Relaxed structures from a DFT study of interstitial H near the interface of SiO2 on relaxed Si0.25Ge0.75(001)

They can include metastable forms and reference structures, such as a clean host or a free molecule. Learned potentials proposed many of the starting structures, and made any amorphous part.

A periodic cell (Ge70H5O72Si66, charge -1), relaxed in r2SCAN:
213
Lattice="11.2212 0 0 0 11.2212 0 0.0683 0.5976 30.4881" pbc="T T T"
O 10.584 5.55 0.088
O 11.138 0.324 0.336
O 3.574 11.131 0.428
Ge 6.682 1.179 0.501
Ge 1.679 7.426 0.485
O 5.376 9.304 0.455
Si 4.801 4.824 0.71
Si 6.683 6.388 0.72
Si 0.971 1.489 0.811
Si 10.087 10.38 0.825
Si 9.638 4.492 0.887
Si 5.889 8.378 1.717
Si 2.766 0.383 1.814
Ge 5.674 2.943 1.924
Ge 2.913 5.816 1.871
Ge 8.348 0.189 2.035
Ge 0.106 8.653 1.955
Ge 11.048 3.035 2.106
Ge 8.317 5.756 2.313
Ge 4.181 1.606 3.322
Ge 1.454 4.407 3.325
Ge 4.306 7.269 3.282
Ge 7.046 9.825 3.328
Ge 1.587 10.035 3.31
Ge 9.863 7.284 3.413
Ge 9.713 1.598 3.524
Ge 7.02 4.197 3.581
Ge 0.031 0.123 4.75
Ge 5.602 0.105 4.699
Si 2.832 3.008 4.742
Si 2.922 8.632 4.74
Ge 0.031 5.794 4.765
Ge 5.581 5.752 4.786
Si 8.49 8.626 4.828
Si 8.424 2.936 4.989
Ge 1.44 1.592 6.114
Ge 1.48 7.228 6.111
Ge 7.07 7.18 6.145
Ge 7.038 1.454 6.226
Si 4.181 4.367 6.157
Si 9.853 4.388 6.178
Si 4.24 9.98 6.156
Si 9.828 10.009 6.196
Ge 2.841 0.155 7.546
Ge 5.583 2.944 7.523
Ge 0.07 3.034 7.516
Ge 2.849 5.796 7.548
Ge 0.016 8.591 7.533
Ge 8.455 5.76 7.58
Ge 5.666 8.627 7.55
Ge 8.617 0.268 7.686
Ge 4.205 1.579 9.009
Ge 7 4.339 8.967
Ge 1.467 4.393 8.975
Ge 4.244 7.221 8.967
Ge 9.829 7.204 8.999
Ge 1.456 9.936 8.986
Ge 7.117 10.007 8.956
Ge 10.101 1.846 9.276
H 11.039 2.818 10.347
Si 2.835 2.994 10.387
Si 8.373 3.012 10.41
Ge 11.216 5.74 10.379
Ge 5.593 5.761 10.372
Si 2.861 8.574 10.386
Si 8.418 8.59 10.379
Ge 5.641 11.356 10.382
Ge 0.061 11.293 10.452
Si 9.837 4.297 11.739
Ge 1.468 1.597 11.792
Ge 7.043 1.591 11.793
Si 4.205 4.357 11.762
Ge 1.44 7.151 11.75
Ge 7.037 7.17 11.766
Si 9.8 9.925 11.75
Si 4.242 9.955 11.753
Ge 8.452 5.713 13.124
Ge 11.179 8.527 13.105
Ge 11.241 2.993 13.207
Ge 5.64 3.051 13.175
Ge 2.815 5.706 13.198
Ge 5.591 8.56 13.178
Ge 2.925 11.389 13.15
Ge 8.482 11.366 13.172
Ge 1.4 9.957 14.41
Ge 4.339 1.601 14.597
Ge 9.842 1.597 14.632
Ge 9.825 7.08 14.565
Ge 4.135 7.179 14.624
Ge 7.084 9.917 14.57
Ge 1.438 4.328 14.726
Ge 7.006 4.468 14.667
Si 8.506 8.529 15.934
Si 2.661 8.588 15.913
Ge 0.084 11.339 15.947
Si 8.421 3.016 15.977
Ge 5.76 11.356 16.004
Si 2.877 2.868 16.054
Ge 11.239 5.809 16.136
Ge 5.563 5.916 16.134
Ge 3.767 10.362 17.032
Si 2.036 0.854 17.128
Si 10.313 9.506 17.108
Si 7.217 1.546 17.335
Si 0.834 7.827 17.253
Si 4.266 4.295 17.382
Si 7.054 7.388 17.424
Ge 9.896 4.201 17.482
H 10.907 3.158 17.986
O 8.425 0.908 18.291
O 7.732 6.282 18.402
Si 5.553 2.666 18.536
O 3.307 5.075 18.52
O 6.483 8.549 18.463
H 3.959 10.007 18.505
O 9.902 9.939 18.655
O 1.86 0.801 18.795
O 1.032 7.703 18.908
O 4.37 1.609 18.983
Si 8.882 5.502 19.221
Si 9.015 11.084 19.373
Si 2.933 1.584 19.721
O 0.895 5.217 19.671
Si 2.386 4.621 19.772
O 9.946 6.61 19.775
O 2.281 3.039 19.876
O 6.23 3.168 19.926
Si 0.327 6.706 19.968
Si 6.658 9.162 19.952
O 7.716 10.377 20.046
O 9.974 0.619 20.466
O 8.16 4.833 20.524
O 5.219 9.699 20.507
Si 6.715 4.266 20.985
O 5.585 5.424 21.039
O 7.149 8.006 21
O 3.197 0.987 21.187
O 2.983 5.123 21.18
O 3.973 7.511 21.267
O 0.665 7.168 21.478
Si 4.229 5.977 21.705
Si 4.425 8.99 21.738
Si 10.563 11.466 21.936
O 3.131 9.822 22.211
O 10.053 9.952 22.161
O 0.952 11.449 22.187
O 6.853 3.508 22.395
Si 2.562 11.339 22.376
Si 6.94 7.983 22.608
O 5.54 8.771 22.925
O 9.913 1.243 23.026
Si 0.509 6.909 23.059
O 6.906 6.466 23.153
O 4.238 5.836 23.318
O 11.02 5.492 23.374
O 8.152 8.669 23.381
Si 9.669 9.146 23.494
O 10.763 8.006 23.727
O 3.097 0.645 23.813
O 1.938 6.995 23.793
Si 6.572 3.056 23.911
O 5.189 2.242 24.057
O 7.717 2.003 24.347
Si 9.329 1.959 24.349
O 9.846 3.466 24.352
Si 3.215 6.305 24.485
Si 10.14 5.004 24.641
Si 7.179 5.926 24.661
O 6.579 4.421 24.807
O 8.78 5.855 24.841
O 9.67 10.088 24.771
Si 4.083 1.385 24.868
O 2.798 5.007 25.337
O 3.927 7.391 25.441
O 9.813 1.23 25.713
O 3.185 2.436 25.695
O 6.524 6.997 25.699
O 4.772 11.587 25.939
O 10.988 5.151 26
Si 10.23 10.916 25.998
O 0.624 10.79 26.106
Si 3.22 3.878 26.403
Si 5.189 7.598 26.436
O 5.223 9.165 26.86
O 4.663 4.194 27.054
Si 4.518 10.594 27.213
O 9.587 10.296 27.348
O 2.909 10.448 27.363
Si 1.427 11.04 27.498
O 2.192 3.856 27.622
Si 10.739 5.095 27.59
O 1.325 1.392 27.805
O 5.006 6.715 27.779
O 9.234 5.599 27.93
O 10.946 3.573 28.151
Si 5.244 5.164 28.206
O 6.81 4.77 28.31
O 0.592 6.113 28.261
Si 1.181 2.88 28.395
O 5.049 11.175 28.646
Si 10.303 9.757 28.697
O 0.642 10.235 28.664
O 10.345 8.159 28.871
Si 8.076 5.444 29.05
Si 0.191 7.088 29.503
O 4.525 4.962 29.637
H 7.432 2.316 29.735
O 7.534 6.842 29.716
O 9.492 10.401 29.928
O 1.57 2.85 29.951
O 8.672 4.484 30.23
Si 5.106 11.349 30.289
H 2.748 9.041 30.426

A periodic cell (Ge70H5O72Si66, charge -1), relaxed in r2SCAN:
213
Lattice="11.2212 0 0 0 11.2212 0 0.0683 0.5976 30.4881" pbc="T T T"
O 10.584 5.548 0.091
O 11.149 0.335 0.316
O 3.578 11.131 0.438
Ge 6.685 1.182 0.522
Ge 1.683 7.427 0.482
O 5.377 9.301 0.458
Si 4.82 4.818 0.713
Si 6.691 6.382 0.719
Si 0.975 1.496 0.818
Si 10.096 10.4 0.822
Si 9.64 4.489 0.894
Si 5.897 8.373 1.716
Si 2.769 0.387 1.822
Ge 2.927 5.812 1.856
Ge 0.109 8.666 1.944
Ge 5.696 2.952 1.955
Ge 8.366 0.21 2.053
Ge 11.044 3.027 2.117
Ge 8.307 5.744 2.321
Ge 4.185 1.609 3.334
Ge 1.471 4.405 3.3
Ge 4.31 7.265 3.275
Ge 7.059 9.828 3.324
Ge 1.591 10.034 3.31
Ge 9.866 7.281 3.384
Ge 9.692 1.639 3.574
Ge 7.063 4.173 3.638
Ge 0.029 0.131 4.734
Ge 5.617 0.108 4.703
Ge 0.068 5.817 4.706
Si 2.94 8.64 4.738
Si 2.822 3.002 4.756
Ge 5.57 5.732 4.775
Si 8.48 8.6 4.821
Si 8.569 3.074 5.114
Ge 1.446 1.557 6.131
Ge 1.492 7.237 6.083
Ge 7.028 7.174 6.139
Ge 7.052 1.542 6.151
Si 4.174 4.358 6.171
Si 4.252 9.988 6.155
Si 9.854 9.973 6.169
Si 10.12 4.64 6.463
H 11.027 5.556 7.373
Ge 5.585 2.939 7.538
Ge 2.799 5.76 7.548
Ge 0.02 8.569 7.546
Ge 5.617 8.593 7.54
Ge 2.85 11.356 7.544
Ge 0.06 2.897 7.598
Ge 8.373 5.79 7.606
Ge 8.444 11.339 7.565
Ge 9.834 1.534 9.001
Ge 4.2 1.569 9.009
Ge 1.445 4.326 9.006
Ge 7.01 4.324 8.993
Ge 4.207 7.178 8.967
Ge 9.801 7.196 9.005
Ge 7.047 9.944 8.997
Ge 1.439 9.953 8.991
Si 2.857 2.989 10.411
Si 8.463 2.961 10.371
Ge 5.585 5.741 10.39
Ge 11.201 5.723 10.377
Si 2.844 8.569 10.386
Si 8.432 8.596 10.405
Ge 11.237 11.348 10.427
Ge 5.631 11.366 10.399
Ge 1.432 7.135 11.747
Ge 1.46 1.598 11.793
Ge 7.079 1.591 11.784
Si 9.814 4.32 11.771
Si 4.207 4.356 11.791
Ge 7.02 7.176 11.763
Si 4.229 9.95 11.751
Si 9.798 9.953 11.763
Ge 8.414 5.715 13.138
Ge 11.174 8.524 13.092
Ge 5.658 3.043 13.169
Ge 11.234 2.997 13.211
Ge 2.809 5.706 13.208
Ge 5.578 8.561 13.187
Ge 2.898 11.373 13.151
Ge 8.476 11.364 13.193
Ge 1.384 9.943 14.419
Ge 4.333 1.595 14.58
Ge 9.836 1.597 14.639
Ge 9.824 7.074 14.556
Ge 4.129 7.177 14.635
Ge 7.075 9.911 14.58
Ge 1.435 4.33 14.73
Ge 6.997 4.453 14.686
Si 8.5 8.518 15.934
Si 2.657 8.585 15.922
Si 2.875 2.862 16.049
Si 8.425 3.015 15.993
Ge 0.078 11.338 15.955
Ge 5.749 11.355 16.004
Ge 11.232 5.806 16.14
Ge 5.558 5.914 16.144
Ge 3.762 10.359 17.039
Si 2.034 0.85 17.132
Si 10.305 9.501 17.11
Si 7.211 1.543 17.34
Si 0.829 7.825 17.258
Si 4.26 4.29 17.384
Si 7.052 7.382 17.434
Ge 9.896 4.201 17.498
H 10.911 3.161 17.995
O 8.419 0.899 18.292
O 7.73 6.276 18.411
Si 5.549 2.665 18.542
O 3.299 5.071 18.517
O 6.486 8.546 18.471
H 3.957 10.005 18.511
O 9.889 9.928 18.656
O 1.858 0.8 18.798
O 1.026 7.704 18.913
O 4.367 1.608 18.993
Si 8.881 5.501 19.236
Si 9.01 11.078 19.377
Si 2.928 1.583 19.728
O 0.892 5.218 19.675
Si 2.382 4.62 19.774
O 9.944 6.611 19.786
O 2.274 3.038 19.873
O 6.229 3.176 19.926
Si 0.325 6.707 19.978
Si 6.656 9.159 19.961
O 7.71 10.378 20.054
O 9.974 0.612 20.465
O 8.16 4.832 20.538
O 5.215 9.696 20.512
Si 6.711 4.268 20.993
O 5.585 5.431 21.043
O 7.15 8.007 21.011
O 3.189 0.99 21.195
O 2.985 5.119 21.179
O 3.966 7.511 21.271
O 0.67 7.165 21.486
Si 4.226 5.978 21.71
Si 4.42 8.988 21.744
Si 10.558 11.462 21.94
O 3.127 9.823 22.214
O 10.049 9.947 22.161
O 0.947 11.446 22.194
O 6.839 3.504 22.399
Si 2.557 11.339 22.385
Si 6.938 7.985 22.619
O 5.534 8.769 22.93
O 9.904 1.239 23.025
Si 0.509 6.905 23.068
O 6.907 6.468 23.163
O 4.235 5.836 23.321
O 11.023 5.487 23.379
O 8.145 8.679 23.393
Si 9.667 9.146 23.499
O 10.755 7.999 23.727
O 3.095 0.642 23.82
O 1.936 6.995 23.804
Si 6.566 3.054 23.919
O 5.182 2.243 24.068
O 7.711 1.999 24.348
Si 9.323 1.957 24.35
O 9.838 3.464 24.346
Si 3.215 6.303 24.494
Si 10.141 4.999 24.646
Si 7.182 5.926 24.671
O 6.582 4.421 24.811
O 8.784 5.855 24.847
O 9.687 10.091 24.772
Si 4.08 1.382 24.879
O 2.802 5.003 25.341
O 3.931 7.388 25.447
O 9.808 1.231 25.714
O 3.18 2.431 25.705
O 6.526 6.996 25.709
O 4.772 11.583 25.947
O 10.991 5.137 26.003
Si 10.235 10.921 26.005
O 0.628 10.807 26.116
Si 3.223 3.875 26.41
Si 5.189 7.594 26.447
O 5.222 9.161 26.872
O 4.669 4.187 27.054
Si 4.519 10.592 27.226
O 9.589 10.295 27.349
O 2.91 10.447 27.372
Si 1.43 11.045 27.512
O 2.197 3.861 27.63
Si 10.744 5.093 27.595
O 1.337 1.396 27.827
O 5.005 6.706 27.786
O 9.238 5.596 27.929
O 10.955 3.574 28.163
Si 5.252 5.154 28.21
O 6.819 4.768 28.306
O 0.59 6.121 28.26
Si 1.19 2.886 28.411
Si 10.3 9.76 28.705
O 0.64 10.234 28.668
O 5.051 11.177 28.655
O 10.339 8.163 28.882
Si 8.083 5.441 29.052
Si 0.188 7.09 29.507
O 4.541 4.942 29.643
O 7.545 6.84 29.715
H 7.428 2.319 29.753
O 9.491 10.415 29.93
O 1.584 2.867 29.966
O 8.678 4.48 30.231
Si 5.11 11.351 30.301
H 2.749 9.039 30.413

A periodic cell (Ge70H5O72Si66, net moment 1 μB), relaxed in r2SCAN:
213
Lattice="11.2212 0 0 0 11.2212 0 0.0683 0.5976 30.4881" pbc="T T T"
O 10.557 5.57 0.092
O 11.134 0.323 0.336
O 5.36 9.312 0.448
O 3.56 11.134 0.43
Ge 6.658 1.197 0.481
Ge 1.656 7.437 0.465
Si 4.781 4.831 0.701
Si 6.667 6.393 0.707
Si 0.962 1.495 0.802
Si 10.074 10.385 0.812
Si 9.615 4.501 0.876
Si 5.871 8.384 1.703
Si 2.751 0.386 1.811
Ge 5.655 2.951 1.917
Ge 2.889 5.829 1.851
Ge 0.089 8.657 1.948
Ge 8.332 0.214 2.002
Ge 11.024 3.043 2.083
Ge 8.297 5.764 2.308
Ge 4.159 1.619 3.315
Ge 1.418 4.421 3.294
Ge 4.283 7.277 3.265
Ge 7.035 9.853 3.291
Ge 1.57 10.036 3.307
Ge 9.846 7.288 3.405
Ge 9.698 1.605 3.507
Ge 6.999 4.207 3.575
Ge 0.026 0.146 4.741
Ge 5.575 0.1 4.674
Si 2.78 3.021 4.707
Si 2.905 8.632 4.735
Ge 0.012 5.796 4.763
Ge 5.552 5.761 4.77
Si 8.469 8.658 4.786
Si 8.424 2.953 4.975
Ge 1.426 1.609 6.124
Si 4.114 4.377 6.111
Ge 1.457 7.233 6.111
Ge 7.05 7.22 6.088
Si 4.221 9.987 6.145
Ge 6.989 1.498 6.176
Si 9.846 4.387 6.194
Si 9.845 9.994 6.167
Ge 2.837 0.163 7.539
Ge 5.488 2.949 7.455
Ge 2.807 5.784 7.55
Ge 8.453 5.836 7.506
Ge 5.627 8.61 7.528
Ge 0.024 2.997 7.57
Ge 0.018 8.598 7.556
Ge 8.454 11.357 7.585
Ge 6.77 4.573 8.708
Ge 9.906 1.521 8.993
Ge 4.203 1.577 9.01
Ge 1.445 4.362 9.003
Ge 4.186 7.238 8.959
Ge 9.828 7.19 9.008
Ge 7.056 9.949 8.998
Ge 1.462 9.961 9
H 7.773 3.645 9.733
Si 2.847 2.99 10.4
Ge 11.225 5.732 10.408
Ge 5.543 5.814 10.368
Si 2.853 8.6 10.391
Si 8.443 8.587 10.396
Ge 0.057 11.344 10.424
Ge 5.655 11.379 10.403
Si 8.746 2.729 10.644
Ge 1.481 1.599 11.809
Si 4.224 4.355 11.763
Ge 1.468 7.147 11.761
Ge 7.049 7.162 11.759
Si 9.821 9.948 11.753
Si 4.26 9.955 11.759
Ge 7.104 1.527 11.861
Si 9.921 4.313 11.865
Ge 8.441 5.703 13.148
Ge 11.198 8.528 13.097
Ge 5.681 3.05 13.162
Ge 2.843 5.7 13.213
Ge 5.612 8.554 13.19
Ge 8.504 11.312 13.24
Ge 2.931 11.376 13.157
Ge 0.094 2.997 13.285
Ge 1.409 9.95 14.424
Ge 4.368 1.595 14.583
Ge 9.858 7.066 14.561
Ge 4.159 7.175 14.636
Ge 7.107 9.87 14.619
Ge 9.866 1.587 14.654
Ge 7.019 4.45 14.693
Ge 1.506 4.329 14.782
Si 2.684 8.586 15.918
Si 8.448 3.01 15.997
Si 8.537 8.486 15.96
Ge 0.107 11.335 15.97
Ge 5.779 11.347 16.005
Si 2.939 2.857 16.078
Ge 5.584 5.911 16.148
Ge 0.047 5.802 16.153
Ge 3.792 10.356 17.038
Si 2.069 0.847 17.14
Si 10.334 9.496 17.122
Si 7.233 1.537 17.342
Si 0.86 7.827 17.262
Si 4.306 4.292 17.411
Si 7.079 7.364 17.449
Ge 9.919 4.198 17.506
H 10.936 3.151 17.988
O 8.446 0.884 18.275
O 7.729 6.242 18.424
O 3.32 5.08 18.512
O 6.509 8.535 18.469
H 3.994 9.996 18.506
Si 5.587 2.663 18.567
O 9.914 9.921 18.663
O 1.893 0.792 18.801
O 1.056 7.708 18.912
O 4.397 1.613 19.009
Si 8.9 5.497 19.25
Si 9.028 11.072 19.377
Si 2.952 1.589 19.735
O 0.909 5.226 19.666
O 2.289 3.043 19.85
Si 2.398 4.626 19.768
O 9.963 6.623 19.763
O 6.297 3.157 19.939
Si 0.343 6.714 19.974
Si 6.671 9.154 19.961
O 7.723 10.375 20.044
O 9.987 0.617 20.458
O 5.227 9.689 20.5
O 8.194 4.838 20.563
Si 6.743 4.264 21.009
O 5.599 5.409 21.037
O 7.163 8.002 21.01
O 3.198 1.004 21.204
O 3 5.117 21.174
O 3.991 7.503 21.272
O 0.674 7.175 21.481
Si 4.245 5.968 21.709
Si 4.434 8.987 21.738
Si 10.566 11.465 21.937
O 3.138 9.823 22.198
O 10.044 9.954 22.155
O 0.954 11.441 22.189
O 6.862 3.508 22.417
Si 2.563 11.336 22.382
Si 6.946 7.983 22.619
O 5.549 8.78 22.926
O 9.911 1.247 23.016
Si 0.519 6.922 23.066
O 6.896 6.467 23.165
O 4.244 5.82 23.32
O 11.03 5.506 23.38
O 8.161 8.659 23.393
Si 9.674 9.153 23.495
O 10.78 8.024 23.731
O 3.1 0.635 23.818
O 1.953 7.005 23.787
Si 6.576 3.054 23.934
O 5.187 2.249 24.073
Si 9.331 1.966 24.34
O 9.831 3.478 24.322
O 7.717 1.995 24.362
Si 3.222 6.304 24.482
Si 10.139 5.009 24.634
Si 7.183 5.928 24.673
O 6.59 4.421 24.827
O 8.786 5.869 24.841
O 9.673 10.107 24.762
Si 4.079 1.386 24.872
O 2.79 5.012 25.336
O 3.939 7.389 25.435
O 9.836 1.25 25.704
O 3.17 2.433 25.693
O 6.532 6.997 25.716
O 4.766 11.589 25.945
O 10.981 5.129 26.002
Si 10.235 10.932 25.99
O 0.626 10.79 26.107
Si 3.205 3.877 26.396
Si 5.191 7.599 26.439
O 5.222 9.165 26.868
O 4.646 4.189 27.054
Si 4.512 10.592 27.211
O 9.582 10.317 27.339
O 2.906 10.441 27.373
Si 1.425 11.036 27.5
O 2.174 3.858 27.615
Si 10.727 5.083 27.588
O 1.322 1.387 27.816
O 4.993 6.715 27.782
O 9.221 5.595 27.928
O 10.934 3.567 28.165
Si 5.226 5.163 28.2
O 6.792 4.769 28.311
O 0.573 6.109 28.263
Si 1.172 2.879 28.392
O 5.04 11.183 28.644
Si 10.291 9.764 28.683
O 0.632 10.232 28.665
O 10.323 8.165 28.856
Si 8.058 5.446 29.04
Si 0.163 7.093 29.489
O 4.51 4.96 29.636
H 7.395 2.347 29.716
O 7.52 6.846 29.711
O 9.481 10.402 29.921
O 1.57 2.855 29.95
O 8.647 4.49 30.229
Si 5.088 11.356 30.28
H 2.729 9.055 30.421

A periodic cell (Ge70H5O72Si66, net moment 1 μB), relaxed in r2SCAN:
213
Lattice="11.2212 0 0 0 11.2212 0 0.0683 0.5976 30.4881" pbc="T T T"
O 10.597 5.541 0.09
O 11.163 0.302 0.347
O 5.39 9.287 0.443
O 3.596 11.117 0.424
Ge 6.708 1.158 0.477
Ge 1.695 7.41 0.464
Si 4.815 4.806 0.699
Si 6.698 6.369 0.708
Si 0.992 1.474 0.806
Si 10.106 10.359 0.818
Si 9.653 4.469 0.867
Si 5.9 8.36 1.701
Si 2.788 0.366 1.805
Ge 5.706 2.923 1.899
Ge 2.927 5.804 1.856
Ge 0.124 8.626 1.942
Ge 8.365 0.173 2.021
Ge 11.069 3.023 2.098
Ge 8.328 5.721 2.296
Ge 4.218 1.591 3.297
Ge 1.48 4.393 3.316
Ge 4.317 7.253 3.272
Ge 7.068 9.803 3.306
Ge 1.605 10.011 3.295
Ge 9.885 7.233 3.382
Ge 9.729 1.583 3.507
Ge 7.028 4.179 3.577
Ge 0.059 0.12 4.725
Si 2.882 2.997 4.712
Si 2.932 8.611 4.734
Ge 5.61 11.293 4.676
Ge 5.586 5.735 4.783
Ge 0.049 5.767 4.765
Si 8.5 8.565 4.777
Si 8.454 2.927 4.977
Ge 1.499 1.583 6.074
Ge 1.488 7.208 6.112
Ge 7.082 7.156 6.133
Si 9.875 9.925 6.113
Si 4.25 9.962 6.145
Ge 7.011 1.482 6.181
Si 4.192 4.353 6.166
Si 9.871 4.366 6.194
Ge 2.866 0.148 7.532
Ge 0.114 2.982 7.492
Ge 0.044 8.582 7.546
Ge 5.646 8.584 7.532
Ge 8.457 11.251 7.494
Ge 5.601 2.953 7.555
Ge 2.829 5.762 7.557
Ge 8.476 5.757 7.579
Ge 10.117 1.287 8.709
Ge 4.205 1.579 9.009
Ge 1.439 4.357 9.007
Ge 6.997 4.394 8.985
Ge 4.216 7.205 8.973
Ge 9.838 7.201 9.001
Ge 1.495 9.938 8.986
Ge 7.055 9.948 9
H 9.148 2.29 9.695
Si 2.846 3 10.4
Ge 11.209 5.746 10.405
Ge 5.579 5.783 10.383
Si 2.874 8.576 10.39
Si 8.433 8.587 10.393
Ge 0.09 11.309 10.414
Ge 5.639 11.386 10.404
Si 8.232 3.222 10.621
Si 9.796 9.97 11.736
Ge 1.453 1.626 11.793
Si 4.2 4.38 11.777
Ge 1.444 7.167 11.76
Ge 7.018 7.194 11.777
Si 4.233 9.976 11.76
Ge 7.011 1.61 11.859
Si 9.808 4.412 11.853
Ge 11.17 8.559 13.093
Ge 11.227 3.02 13.224
Ge 5.605 3.07 13.21
Ge 2.811 5.728 13.213
Ge 8.409 5.783 13.199
Ge 5.579 8.591 13.195
Ge 2.894 11.403 13.155
Ge 8.481 11.385 13.188
Ge 1.38 9.974 14.421
Ge 4.294 1.626 14.617
Ge 9.831 1.616 14.647
Ge 9.822 7.142 14.593
Ge 4.129 7.201 14.641
Ge 7.073 9.944 14.585
Ge 1.429 4.357 14.739
Ge 6.981 4.48 14.702
Si 2.65 8.611 15.921
Si 8.414 3.037 15.997
Si 8.493 8.572 15.96
Ge 0.073 11.357 15.961
Ge 5.738 11.384 16.007
Si 2.845 2.889 16.08
Ge 11.226 5.838 16.146
Ge 5.548 5.937 16.159
Ge 3.755 10.381 17.044
Si 2.021 0.87 17.149
Si 10.302 9.531 17.133
Si 7.204 1.562 17.347
Si 0.826 7.85 17.266
Si 4.25 4.312 17.401
Si 7.045 7.41 17.44
Ge 9.891 4.226 17.497
H 10.913 3.184 17.977
O 8.414 0.913 18.287
O 7.732 6.3 18.401
O 3.295 5.094 18.532
O 6.47 8.568 18.472
H 3.957 10.016 18.511
Si 5.541 2.679 18.552
O 9.9 9.961 18.676
O 1.848 0.807 18.81
O 1.028 7.721 18.915
O 4.355 1.623 18.988
Si 8.876 5.526 19.237
Si 9.002 11.102 19.389
Si 2.921 1.596 19.736
O 0.885 5.236 19.675
Si 2.373 4.635 19.786
O 9.942 6.634 19.781
O 2.265 3.051 19.869
O 6.23 3.181 19.931
Si 0.323 6.726 19.981
Si 6.644 9.178 19.965
O 7.698 10.397 20.05
O 9.958 0.642 20.476
O 8.152 4.851 20.531
O 5.203 9.71 20.514
Si 6.71 4.277 20.998
O 5.575 5.43 21.045
O 7.142 8.02 21.004
O 3.189 1.002 21.199
O 2.974 5.126 21.192
O 3.961 7.516 21.266
O 0.668 7.184 21.486
Si 4.22 5.985 21.714
Si 4.411 8.994 21.744
Si 10.553 11.474 21.944
O 3.116 9.828 22.21
O 10.045 9.957 22.155
O 0.943 11.459 22.187
O 6.854 3.51 22.399
Si 2.55 11.345 22.384
Si 6.932 7.992 22.614
O 5.527 8.772 22.929
O 9.903 1.243 23.036
Si 0.505 6.919 23.068
O 6.908 6.472 23.152
O 4.233 5.848 23.326
O 11.02 5.497 23.369
O 8.139 8.686 23.385
Si 9.66 9.155 23.492
O 10.749 8.01 23.728
O 3.091 0.645 23.819
O 1.931 7.006 23.807
Si 6.569 3.058 23.917
O 5.181 2.25 24.055
O 9.836 3.47 24.345
O 7.709 2.004 24.359
Si 9.321 1.962 24.357
Si 3.208 6.309 24.494
Si 10.139 5.005 24.634
Si 7.182 5.929 24.66
O 6.58 4.426 24.808
O 8.783 5.86 24.842
O 9.673 10.102 24.765
Si 4.082 1.387 24.867
O 2.79 5.005 25.336
O 3.923 7.386 25.459
O 9.812 1.238 25.722
O 3.184 2.432 25.7
O 6.527 6.998 25.699
O 4.778 11.587 25.933
O 10.995 5.14 25.991
Si 10.232 10.923 25.996
O 0.626 10.795 26.104
Si 3.221 3.877 26.399
Si 5.194 7.596 26.439
O 5.232 9.163 26.859
O 4.666 4.198 27.043
Si 4.524 10.591 27.201
O 9.593 10.291 27.344
O 2.917 10.443 27.359
Si 1.435 11.034 27.493
O 2.203 3.854 27.628
Si 10.749 5.082 27.578
O 1.336 1.384 27.815
O 5.023 6.715 27.789
O 9.244 5.59 27.921
O 10.956 3.565 28.152
Si 5.252 5.159 28.196
O 6.815 4.755 28.308
O 0.599 6.103 28.253
Si 1.191 2.874 28.392
O 5.06 11.17 28.636
Si 10.312 9.747 28.687
O 0.651 10.222 28.658
O 10.351 8.15 28.872
Si 8.087 5.426 29.036
Si 0.196 7.075 29.49
O 4.535 4.949 29.632
H 7.474 2.288 29.72
O 7.552 6.823 29.714
O 9.506 10.389 29.926
O 1.581 2.845 29.953
O 8.689 4.462 30.213
Si 5.122 11.333 30.272
H 2.766 9.03 30.418
